{"formula": "Ti2N", "sg": "P42/mnm", "case": "Si on N's site, rich limits set by the pure elements or spontaneous vacancies, ignoring other compounds", "xc": "RPBE on r²SCAN geometries", "remark": "not checked against measurements", "defect formation energy of dissolved Si, Ti-rich chemical potentials, bulk Si reference [eV]": 1.10, "defect formation energy of dissolved Si, N-rich chemical potentials, bulk Si reference [eV]": 4.65}
{"formula": "densified SiO₂ glass", "case": "one Ne atom, at one cell's lowest site, centred 3.02 Å from the nearest atom of the undisturbed glass, closest contacts Ne to O 3.03 Å and Ne to O 3.05 Å", "xc": "rev-vdW-DF2 on r²SCAN+rVV10 geometries", "remark": "not checked against measurements; the glass is a bond-switching model", "gas insertion energy E_ins (w.r.t. the free gas, negative for binding) [eV]": -0.12}